Relaxed structures from a DFT study of Ge on Si's site at the C core of the 90° Shockley partial in SiC (F-43m)

They can include metastable forms and reference structures, such as a clean host or a free molecule. Learned potentials proposed many of the starting structures, and made any amorphous part.

The defect in the dipole's cell (C288GeSi287), relaxed in r2SCAN:
576
Lattice="15.0888 -15.1411 0.0158 16.9147 15.1411 -0.0209 0 0 12.3218" pbc="T T T"
Si 17.46 -12.285 0.011
C 12.056 -10.412 0.01
Si 13.839 -9.777 0.009
C 8.44 -7.869 0.012
C 13.825 -7.881 0.006
Si 15.61 -7.253 0.006
C 15.646 -5.363 0.005
C 20.928 -5.382 0.006
Si 22.701 -4.788 0.022
Si 6.6 -4.692 0.01
Si 17.433 -4.734 0.003
C 22.754 -2.902 0.024
C 27.846 -2.917 0.007
C 6.524 -2.801 0.006
C 17.538 -2.845 0.001
Si 2.875 -2.195 0.011
Si 14.034 -2.196 0.002
C 2.616 -0.308 0.032
C 14.293 -0.313 0.003
Si 0.812 0.321 0.004
Si 6.05 0.362 0.017
C 16.276 2.211 -0.002
Si 18.077 2.843 -0.006
Si 12.824 2.899 -0.001
C 18.152 4.734 0
C 23.548 4.684 0.028
C 12.867 4.764 0.005
Si 25.348 5.348 -0.002
Si 14.629 5.377 0.003
Si 19.949 5.355 0.004
C 9.34 7.241 -0.003
C 14.636 7.255 0.006
C 19.966 7.254 0.002
Si 11.104 7.851 0.019
Si 16.401 7.887 0
Si 21.755 7.889 0.006
C 11.082 9.714 0.047
C 16.364 9.774 -0.004
C 21.731 9.791 -0.004
Si 12.828 10.354 0.006
Si 18.128 10.409 -0.007
C 18.031 12.298 -0.015
Si 14.473 12.904 -0.018
Si 10.914 0.501 0.138
Si 23.525 2.755 0.058
Si 24.524 -2.324 0.171
C 25.058 -0.498 0.608
Si 8.813 0.506 1.166
C 26.596 -0.489 1.316
C 9.41 -2.73 1.448
C 13.055 -12.936 1.546
Si 14.817 -12.296 1.55
C 14.74 -10.406 1.548
C 20.032 -10.367 1.53
Si 16.507 -9.771 1.547
C 11.135 -7.874 1.546
C 16.492 -7.885 1.545
C 21.777 -7.882 1.538
Si 18.262 -7.251 1.544
Si 23.547 -7.294 1.55
Si 12.933 -7.248 1.547
C 18.293 -5.37 1.543
C 7.55 -5.292 1.547
C 12.969 -5.348 1.547
Si 20.067 -4.755 1.545
Si 9.368 -4.657 1.508
Si 14.774 -4.727 1.546
C 20.148 -2.872 1.54
C 14.88 -2.835 1.548
Si 16.696 -2.204 1.539
Si 11.338 -2.15 1.526
C 22.162 -0.388 1.489
C 16.935 -0.318 1.526
Si 18.759 0.311 1.498
Si 30.175 0.31 1.511
C 3.262 2.229 1.533
C 13.647 2.22 1.541
C 18.956 2.199 1.528
C 8.449 2.319 1.466
Ge 26.255 2.725 1.545
Si 15.424 2.85 1.54
Si 20.789 2.805 1.533
Si 4.983 2.904 1.516
Si 10.2 2.947 1.524
C 15.495 4.737 1.542
C 20.845 4.71 1.543
C 26.244 4.738 1.539
C 10.22 4.795 1.538
Si 6.697 5.402 1.507
Si 11.989 5.38 1.544
Si 17.274 5.368 1.541
C 17.29 7.259 1.541
C 22.667 7.255 1.549
Si 13.748 7.872 1.547
Si 19.071 7.891 1.54
C 13.714 9.749 1.548
C 19.041 9.787 1.536
Si 15.463 10.394 1.536
Si 20.821 10.432 1.535
C 15.372 12.278 1.524
Si 17.11 12.93 1.523
C 16.888 14.821 1.518
Si 11.138 -9.787 1.551
Si 7.544 -7.225 1.559
C 23.543 -5.446 1.559
Si 25.293 -4.839 1.625
C 3.825 -2.812 1.555
Si 21.921 -2.276 1.554
Si 26.967 -2.328 1.555
Si 5.61 -2.143 1.568
C 5.336 -0.256 1.613
C 11.756 -0.298 1.589
Si 3.481 0.344 1.564
Si 13.5 0.329 1.559
Si 22.653 5.33 1.567
C 11.989 7.243 1.556
C 25.265 -2.995 1.716
C 24.307 2.089 1.655
Si 23.905 0.22 1.869
C 9.092 -0.275 2.893
Si 8.601 -2.102 3.021
C 29.284 -0.341 3.013
Si 21.335 0.267 3.021
Si 27.413 0.255 2.973
Si 7.578 2.948 3.014
C 7.58 4.802 3.042
C 15.717 -12.926 3.089
Si 17.466 -12.286 3.092
C 12.052 -10.42 3.088
C 17.396 -10.402 3.087
Si 13.836 -9.781 3.087
Si 19.151 -9.761 3.081
C 8.44 -7.872 3.1
C 13.825 -7.885 3.086
C 19.132 -7.889 3.082
Si 15.609 -7.256 3.085
Si 20.896 -7.275 3.08
Si 10.238 -7.225 3.084
C 15.647 -5.365 3.084
C 20.904 -5.418 3.085
C 10.258 -5.298 3.071
Si 22.67 -4.848 3.092
Si 12.082 -4.701 3.087
Si 17.432 -4.735 3.083
Si 6.652 -4.634 3.094
C 22.675 -3.022 3.089
C 27.85 -2.905 3.103
C 12.165 -2.803 3.096
C 17.535 -2.848 3.08
C 6.646 -2.667 3.092
Si 2.867 -2.198 3.089
Si 14.024 -2.19 3.09
Si 19.325 -2.225 3.077
C 2.624 -0.307 3.087
C 14.296 -0.307 3.111
C 19.543 -0.336 3.057
Si 0.824 0.323 3.071
Si 10.864 0.348 3.091
Si 16.103 0.324 3.086
C 27.276 2.144 3.113
C 11.014 2.238 3.059
C 16.283 2.212 3.078
C 21.644 2.156 3.101
C 5.823 2.352 3.068
Si 18.084 2.841 3.074
Si 29.045 2.82 3.067
Si 12.789 2.855 3.076
C 12.846 4.735 3.083
C 18.158 4.735 3.078
C 23.545 4.684 3.129
Si 25.349 5.345 3.092
Si 9.343 5.399 3.073
Si 14.618 5.363 3.082
Si 19.956 5.359 3.082
C 14.629 7.244 3.085
C 9.339 7.252 3.082
C 19.977 7.265 3.08
Si 11.108 7.846 3.102
Si 16.396 7.882 3.081
Si 21.771 7.907 3.085
C 11.091 9.698 3.129
C 16.36 9.769 3.077
C 21.762 9.831 3.075
Si 12.827 10.357 3.094
Si 18.124 10.406 3.074
C 18.026 12.295 3.064
Si 14.468 12.913 3.057
Si 6.014 0.502 3.215
Si 23.513 2.758 3.193
Si 24.357 -2.351 3.269
C 23.843 -0.517 3.731
Si 8.106 0.511 4.25
C 22.302 -0.504 4.405
C 8.438 2.321 4.549
C 13.047 -12.939 4.626
Si 14.814 -12.3 4.63
C 14.736 -10.409 4.629
C 20.03 -10.364 4.63
Si 11.15 -9.78 4.629
Si 16.505 -9.774 4.627
C 11.141 -7.871 4.623
C 16.49 -7.887 4.626
C 21.778 -7.881 4.621
Si 18.26 -7.255 4.623
Si 23.547 -7.285 4.638
Si 7.542 -7.225 4.639
Si 12.936 -7.247 4.625
C 12.972 -5.351 4.622
C 18.288 -5.376 4.624
C 23.544 -5.43 4.645
C 7.548 -5.296 4.634
Si 20.061 -4.768 4.623
Si 9.365 -4.66 4.623
Si 14.776 -4.729 4.624
C 20.135 -2.894 4.621
C 3.807 -2.831 4.623
C 14.886 -2.84 4.624
C 9.403 -2.732 4.619
Si 21.906 -2.331 4.612
Si 26.96 -2.277 4.634
Si 16.698 -2.205 4.621
Si 5.575 -2.144 4.628
C 26.733 -0.389 4.551
C 16.938 -0.319 4.621
Si 3.419 0.335 4.646
Si 13.435 0.34 4.647
Si 18.739 0.314 4.604
Si 30.157 0.308 4.572
C 3.255 2.229 4.622
C 13.635 2.222 4.621
C 18.943 2.205 4.619
Si 15.421 2.847 4.617
Si 20.767 2.82 4.624
Si 26.343 2.805 4.647
Si 4.979 2.91 4.62
Si 10.194 2.902 4.598
C 15.492 4.734 4.621
C 20.838 4.721 4.628
C 26.28 4.712 4.621
C 10.216 4.767 4.609
Si 22.646 5.343 4.649
Si 6.699 5.4 4.593
Si 11.984 5.37 4.626
Si 17.274 5.365 4.619
C 11.987 7.235 4.638
C 17.289 7.255 4.62
C 22.664 7.261 4.631
Si 13.748 7.866 4.627
Si 19.069 7.887 4.62
C 13.717 9.74 4.628
C 19.037 9.78 4.614
Si 15.463 10.395 4.616
Si 20.815 10.423 4.614
C 15.371 12.284 4.603
Si 17.111 12.931 4.602
C 16.891 14.823 4.585
Si 25.301 -4.829 4.684
C 25.278 -2.978 4.741
Si 11.295 -2.152 4.651
C 5.163 -0.282 4.682
C 11.575 -0.268 4.694
C 24.558 2.141 4.739
Si 24.988 0.256 4.952
C 7.825 -0.283 5.961
Si 21.512 0.259 6.049
Si 8.319 -2.136 6.093
C 19.633 -0.339 6.103
C 29.362 -0.34 6.126
Si 27.567 0.261 6.083
C 21.688 2.158 6.138
C 5.875 2.257 6.144
Si 7.588 2.934 6.102
C 7.579 4.79 6.128
Si 9.344 5.386 6.148
C 18.031 12.298 6.146
Si 14.471 12.906 6.143
C 15.713 -12.927 6.171
Si 17.461 -12.285 6.173
C 12.055 -10.414 6.171
C 17.396 -10.397 6.168
Si 13.838 -9.778 6.17
Si 19.149 -9.743 6.163
C 8.442 -7.879 6.177
C 13.824 -7.882 6.167
C 19.138 -7.87 6.163
Si 15.609 -7.254 6.167
Si 20.907 -7.255 6.162
Si 10.241 -7.239 6.164
C 15.646 -5.363 6.166
C 20.928 -5.382 6.167
C 10.272 -5.326 6.151
Si 22.701 -4.788 6.183
Si 6.6 -4.692 6.173
Si 12.091 -4.714 6.162
Si 17.433 -4.734 6.164
C 22.753 -2.902 6.185
C 27.846 -2.92 6.169
C 6.524 -2.801 6.167
C 12.195 -2.822 6.161
C 17.538 -2.845 6.162
Si 2.875 -2.195 6.172
Si 14.033 -2.197 6.163
Si 19.337 -2.222 6.153
C 2.616 -0.308 6.193
C 14.293 -0.313 6.164
Si 0.812 0.321 6.165
Si 16.092 0.323 6.152
Si 6.05 0.362 6.177
C 16.276 2.211 6.159
C 27.269 2.157 6.172
C 11.071 2.347 6.153
Si 18.076 2.843 6.156
Si 23.543 2.756 6.226
Si 29.046 2.829 6.155
Si 12.823 2.899 6.16
C 18.152 4.734 6.162
C 23.549 4.683 6.189
C 12.867 4.764 6.166
Si 25.351 5.333 6.165
Si 14.629 5.377 6.163
Si 19.949 5.356 6.166
C 9.34 7.241 6.158
C 14.636 7.255 6.167
C 19.966 7.254 6.163
Si 11.104 7.85 6.18
Si 16.4 7.887 6.161
Si 21.755 7.889 6.168
C 11.082 9.713 6.208
C 16.363 9.774 6.157
C 21.731 9.791 6.157
Si 12.828 10.353 6.167
Si 18.127 10.409 6.154
Si 24.523 -2.326 6.332
Si 10.913 0.501 6.299
C 25.056 -0.502 6.767
Si 8.813 0.506 7.327
C 26.591 -0.496 7.477
C 9.41 -2.731 7.609
C 8.449 2.319 7.626
C 13.055 -12.935 7.707
Si 14.817 -12.295 7.711
C 14.74 -10.406 7.709
C 20.032 -10.367 7.691
Si 11.132 -9.803 7.712
Si 16.507 -9.771 7.708
C 11.131 -7.885 7.707
C 16.492 -7.884 7.706
C 21.777 -7.882 7.698
Si 12.931 -7.253 7.708
Si 18.263 -7.251 7.705
Si 23.547 -7.294 7.711
Si 7.545 -7.229 7.72
C 12.967 -5.351 7.708
C 18.293 -5.369 7.704
C 23.543 -5.447 7.72
C 7.55 -5.295 7.708
Si 20.068 -4.754 7.706
Si 9.367 -4.659 7.669
Si 14.773 -4.729 7.707
C 20.15 -2.87 7.701
C 3.825 -2.812 7.716
C 14.879 -2.836 7.709
Si 21.925 -2.273 7.715
Si 26.966 -2.332 7.716
Si 11.338 -2.15 7.687
Si 16.696 -2.204 7.7
Si 5.61 -2.142 7.729
C 22.171 -0.382 7.65
C 11.756 -0.299 7.75
C 16.935 -0.318 7.687
Si 3.481 0.344 7.724
Si 13.499 0.329 7.72
Si 18.76 0.311 7.659
Si 30.174 0.311 7.672
C 3.263 2.229 7.694
C 13.646 2.22 7.702
C 18.959 2.199 7.689
Si 26.27 2.727 7.711
Si 15.423 2.85 7.701
Si 20.794 2.805 7.694
Si 4.984 2.904 7.677
Si 10.2 2.947 7.685
C 15.495 4.737 7.703
C 20.846 4.71 7.704
C 26.244 4.668 7.699
C 10.22 4.795 7.699
Si 22.654 5.33 7.728
Si 6.697 5.402 7.668
Si 11.989 5.38 7.705
Si 17.274 5.369 7.702
C 11.989 7.243 7.718
C 17.29 7.259 7.702
C 22.667 7.254 7.71
Si 13.748 7.872 7.708
Si 19.07 7.892 7.701
C 13.714 9.748 7.71
C 19.041 9.787 7.697
Si 15.463 10.395 7.697
Si 20.82 10.432 7.696
C 15.371 12.28 7.685
Si 17.109 12.93 7.684
C 16.888 14.821 7.679
Si 25.292 -4.84 7.786
C 5.336 -0.256 7.774
C 24.383 2.107 7.817
C 25.263 -2.997 7.876
Si 23.92 0.231 8.03
C 9.091 -0.275 9.054
Si 27.401 0.262 9.122
C 15.719 -12.926 9.248
C 12.051 -10.422 9.249
C 17.397 -10.402 9.248
Si 13.835 -9.782 9.248
Si 19.151 -9.76 9.242
C 13.824 -7.886 9.247
C 19.133 -7.888 9.243
Si 15.609 -7.256 9.246
Si 20.896 -7.275 9.241
Si 10.237 -7.229 9.244
C 15.647 -5.366 9.245
C 20.904 -5.417 9.246
C 10.257 -5.301 9.231
Si 12.081 -4.703 9.247
Si 17.432 -4.735 9.244
C 17.535 -2.848 9.241
Si 2.867 -2.197 9.249
Si 19.326 -2.224 9.238
Si 8.601 -2.102 9.182
C 2.624 -0.307 9.248
C 19.546 -0.335 9.217
C 29.279 -0.337 9.171
Si 0.824 0.323 9.231
Si 16.103 0.324 9.246
Si 21.34 0.268 9.179
C 11.014 2.238 9.22
C 16.283 2.212 9.238
C 27.245 2.162 9.217
C 5.823 2.352 9.229
Si 18.084 2.841 9.233
Si 29.035 2.818 9.219
Si 7.579 2.948 9.175
Si 12.789 2.855 9.237
C 12.846 4.735 9.244
C 18.158 4.735 9.239
C 7.58 4.802 9.203
Si 25.352 5.33 9.247
Si 9.343 5.399 9.234
Si 14.618 5.363 9.243
Si 19.955 5.359 9.243
C 14.629 7.244 9.246
C 9.339 7.252 9.243
C 19.976 7.265 9.24
Si 16.396 7.882 9.242
Si 21.771 7.906 9.245
C 16.36 9.769 9.237
C 21.762 9.831 9.236
Si 18.124 10.406 9.234
C 18.026 12.295 9.225
Si 14.466 12.915 9.217
Si 17.468 -12.286 9.252
C 8.442 -7.881 9.257
Si 22.67 -4.847 9.253
Si 6.652 -4.634 9.253
C 22.676 -3.021 9.25
C 27.849 -2.906 9.262
C 12.165 -2.804 9.257
C 6.646 -2.667 9.252
Si 14.024 -2.19 9.251
C 14.296 -0.307 9.272
Si 10.864 0.348 9.252
C 21.657 2.157 9.257
Si 23.532 2.758 9.346
C 23.545 4.683 9.289
Si 11.108 7.846 9.263
C 11.091 9.698 9.29
Si 12.828 10.356 9.255
Si 24.357 -2.349 9.429
Si 6.014 0.502 9.376
C 23.844 -0.515 9.894
Si 8.106 0.511 10.411
C 22.303 -0.503 10.566
C 26.732 -0.388 10.704
Si 30.157 0.308 10.73
C 8.438 2.321 10.71
C 16.891 14.823 10.744
C 13.049 -12.938 10.778
Si 14.815 -12.3 10.786
C 14.737 -10.409 10.789
C 20.03 -10.364 10.791
Si 11.15 -9.78 10.79
Si 16.505 -9.774 10.788
C 11.141 -7.871 10.784
C 16.49 -7.887 10.787
C 21.778 -7.881 10.782
Si 18.26 -7.255 10.783
Si 23.547 -7.284 10.798
Si 7.542 -7.225 10.795
Si 12.936 -7.247 10.786
C 12.973 -5.351 10.783
C 18.288 -5.376 10.785
C 23.544 -5.43 10.806
C 7.548 -5.296 10.792
Si 20.061 -4.767 10.784
Si 25.301 -4.828 10.845
Si 9.364 -4.66 10.783
Si 14.776 -4.729 10.785
C 20.136 -2.894 10.782
C 3.807 -2.831 10.784
C 14.886 -2.84 10.785
C 9.402 -2.732 10.78
Si 21.907 -2.33 10.773
Si 26.959 -2.277 10.791
Si 11.295 -2.152 10.812
Si 16.698 -2.205 10.782
Si 5.575 -2.144 10.789
C 5.163 -0.282 10.843
C 16.938 -0.319 10.781
Si 3.419 0.335 10.807
Si 13.435 0.34 10.808
Si 18.74 0.314 10.763
C 3.255 2.229 10.783
C 13.635 2.222 10.781
C 18.944 2.205 10.776
Si 15.421 2.847 10.778
Si 20.768 2.819 10.779
Si 26.343 2.806 10.784
Si 4.979 2.91 10.781
Si 10.194 2.902 10.759
C 15.492 4.734 10.782
C 20.838 4.721 10.787
C 26.28 4.713 10.783
C 10.216 4.767 10.77
Si 22.646 5.342 10.809
Si 6.699 5.4 10.754
Si 11.984 5.37 10.787
Si 17.274 5.365 10.78
C 11.987 7.235 10.799
C 17.289 7.255 10.781
C 22.664 7.261 10.79
Si 13.748 7.866 10.788
Si 19.069 7.887 10.781
C 13.717 9.741 10.789
C 19.037 9.78 10.774
Si 15.463 10.395 10.776
Si 20.815 10.423 10.774
C 15.371 12.284 10.762
Si 17.111 12.931 10.762
C 25.277 -2.977 10.901
C 11.575 -0.268 10.855
C 24.558 2.142 10.904
Si 24.989 0.258 11.116
C 7.825 -0.283 12.122
Si 21.508 0.258 12.209
Si 27.576 0.252 12.232
C 15.711 -12.927 12.331
C 17.396 -10.397 12.329
Si 19.149 -9.743 12.324
C 19.138 -7.87 12.324
Si 20.907 -7.255 12.323
Si 10.242 -7.234 12.324
C 10.273 -5.323 12.311
Si 12.092 -4.712 12.323
C 12.195 -2.821 12.322
Si 19.336 -2.222 12.314
Si 8.319 -2.136 12.254
C 19.631 -0.339 12.263
C 29.367 -0.344 12.285
Si 16.092 0.323 12.313
C 27.304 2.139 12.271
C 21.678 2.157 12.294
C 5.874 2.257 12.305
C 11.071 2.347 12.314
Si 29.058 2.83 12.307
Si 7.588 2.934 12.263
C 7.579 4.79 12.289
Si 9.344 5.387 12.308
